Simulation summary

At the HSE06 level, a lanthanum–titanium defect pair (LaZr–TiHf) in ZrHfO₄ (space group Pc) (polar orthorhombic phase, Hf and Zr in alternate (001) planes, charge 0, spin 1/2, about C1 symmetry, nucleus: Zr with 7 O at 2.03 to 2.29 Å, 2.17 Å from the atom with the most spin) (remark: a lower, rearranged state exists; the isotropic part is numerically unsure by about 3 MHz; the isotropic part lacks core polarization) shows a ⁹¹Zr isotropic hyperfine coupling constant of 13.2 MHz.